Calculated properties

PBE+U gives CrBa2AsO6 (#225) an atomic volume of 12.6 Å^3/atom.
r²SCAN gives Zr3CN2 (#164) an atomic volume of 12.4 Å^3/atom.